Computed values

According to HSE06-D3(BJ)//r2SCAN+rVV10, the reaction H* + H* → H2(g) (recombinative desorption) at the two atoms of one dimer (Si-H and Si-H) on otherwise clean Si(001)-2×1, with one Ga atom in the nearest like top site that isn't bonded to the site (2.36 nm² cell) (remark: r2SCAN+rVV10 missed its lab check on barriers) has an activation barrier of 2.53 eV and an Eb,rev referenced to the adsorbed products of 0.55 eV.

According to harmonic transition-state theory on rev-vdW-DF2, the reaction Ir(C2H4)2(acac)* + O* → Ir(CH3C(O)CC(CH3)O)(C2H4)2* + OH* on Ir(211) (acac: acetylacetonate) (remark: this method missed its lab check on barriers) has a log10 of the site-normalized forward rate constant in s⁻¹ at unit coverages, 200 °C of -3.4, a log10 of the site-normalized forward rate constant in s⁻¹ at unit coverages, 300 °C of -0.6, a log10 of the site-normalized forward rate constant in s⁻¹ at unit coverages, 400 °C of 1.5 and a log10 kb (s⁻¹ per site, unit coverages) at 300 °C of -13.4.

At the ωB97M-V//r2SCAN+rVV10 level, HCOOH on bare low-quartz SiO₂(0001) with siloxane bridges (associative (non-dissociative) adsorption at 0.70 nm⁻²) (remark: not checked against measurements) shows an Ead (negative values indicate attraction to the surface) of -0.36 eV.

At the r2SCAN+rVV10 level, the reaction Si-O + HCl → Si-Cl + H-O of one molecule with one Si-O bond in Si₃₀C₁₀O₅₅H₃₀ supercell representing OSG (SiCOH) with 1 terminal methyl per 3 Si (site selected for a low-energy activated complex, Si–O distance 1.65 Å, first shell of 3 O and 1 C for the attacked Si and 2 Si for the leaving O, Si–O–Si = 122°) (remark: the glass is a bond-switching model; rough, as the saddle's unstable mode wasn't resolved) shows a zero-point energy (ZPE) contribution to the transition state energy, referenced to the isolated molecule and the empty glass of 0.11 eV.

At the HSE06 hybrid DFT level, Si on the Sb site in alpha-antimony(III) telluride (chemical potentials referenced to the elemental phases) (remark: an unsure finite-size correction; not checked against measurements) shows a formation energy for EF in the middle of the band gap of 0.54 eV, a ground-state defect charge for EF − EV = Eg/2 of -1 e and a formation energy at the VBM for charge state -1 of 0.76 eV.

At the ωB97M-V without VV10//ωB97X-D3(BJ) level, gaseous GeH3Br (name: bromogermane) (remark: not checked against measurements) shows a mean static electronic polarizability ⟨α⟩ of 8.11 Å³.

At the HSE06 on r2SCAN geometries level, a Ga atom (bonded to 4 O; 3.76 Å from the defect) at an O vacancy holding two H (charge 0; as two H on metals; the missing O was bonded to 3 In; nearest metals In at 2.1 Å, In at 2.1 Å, In at 2.1 Å, Ga at 3.2 Å and Zn at 3.7 Å) in amorphous indium gallium zinc oxide with an atomic ratio of In:Ga:Zn = 1:2:1 (remark: such values missed their lab check; a learned potential made the glass; the sign means little, as η is near 1) shows a ⁷¹Ga C_Q of 14.7 MHz.

According to HSE06 on r2SCAN+rVV10 geometries, Gd-doped zinc-blende Ga₀.₇₅Sc₀.₂₅N (12.5% of cations replaced) (cell and ions relaxed to zero stress, single Ga₃₀Sc₁₂Gd₆N₄₈ SQS cell) (remark: not checked against measurements; 4f levels left out) has an E_VBM − E_VBM(wurtzite), aligned at the anions of -0.05 eV and a CBM offset from the wurtzite phase with alignment at the anions of -0.17 eV.

According to DFT (PBEsol), LuPdIn (space group P6̄2m) (remark: not checked against measurements) has an a-axis ρ₀λ figure of merit in the constant-mean-free-path approximation of 22.2 ×10⁻¹⁶ Ω m², a product of bulk resistivity and electron mean free path for current along c, with constant mean free path of 9.03 ×10⁻¹⁶ Ω m² and a (ρ₀λ)_avg, average over transport directions, constant mean free path of 14.9 ×10⁻¹⁶ Ω m².

According to rev-vdW-DF2, an ordered monolayer of the carboxylic acid C19H38O2 (R-COOH → RCOO* + ½ H2, R = octadecyl) on bare Mo(110) substrate (3.58 molecules per square nanometre, with 1 in the computational cell) (remark: this kind of calculation missed its lab check; a carboxylate has bent over, and binds through its carbon too) has a ML thickness (top atom of uncoated substrate to top atom of film, leaving out H) of 16.0 Å.

According to r2SCAN-D4//PBE0-D3(BJ), the gas-phase reaction Te(NiPr2)2 → Te(NHiPr)(NiPr2) + propene (remark: not checked against measurements) has a single-step barrier height in enthalpy at 298 K of 236.6 kJ/mol.

At the harmonic transition-state theory on optB88-vdW//rev-vdW-DF2 level, the reaction Ti(CH3NCH2)(N(CH3)2)2(Cp)* → Ti(N(CH3)2)2(Cp)* + CH3NCH2* on N/Ti-terminated TiN(100) (remark: the same calculation in rev-vdW-DF2 missed its lab check on barriers) shows a log10 of the forward rate constant in s⁻¹ at 200 °C of -2.7, a log10 of the forward rate constant in s⁻¹ at 300 °C of 0.2, a log10 of the forward rate constant in s⁻¹ at 400 °C of 2.2 and a log10 kb (s⁻¹ per site, unit coverages) at 300 °C of -2.1.

At the optB88-vdW//rev-vdW-DF2 level, *CH₂CHCHC → *CHCHCHC + *H over Ni(111) (remark: not checked against measurements) shows a reaction energy with each species adsorbed separately of 0.10 eV.

At the CCSD(T)//ωB97X-D3(BJ) level, the electron-induced heterolytic cleavage TiHCl₃ → TiCl₃⁺ + H⁻ in the gas phase (remark: not checked against measurements; some of this molecule's thresholds have a large triples correction) shows a thermochemical threshold at 0 K of 10.39 eV.

According to r2SCAN on HSE06 geometries, a Cl–vacancy defect pair (Cl_C–Va_C) in 4H-silicon carbide (4H host, spin-1/2 pair with charge +2 on two quasi-cubic carbon sites, roughly C1 symmetry) has a total net spin on carbon atoms of 0.36 electrons, a total net spin on chlorine atoms of 0.00 electrons and a total net spin on silicon atoms of 0.65 electrons.

At the CCSD(T)//ωB97X-D3(BJ) level, H⁻ production by DEA to gas-phase Si₂H₆ with Si₂H₅ as the neutral fragment (remark: not checked against measurements) shows a thermochemical threshold at 0 K of 3.05 eV.